DFT results

1. Zn2SSe [R3m], external pressure of 3 GPa: PBE+D3(BJ) (remark: doubtful: it includes the strain energy of another functional's geometry) relative enthalpy ΔH vs. the P3m1 polymorph -0.990 meV/atom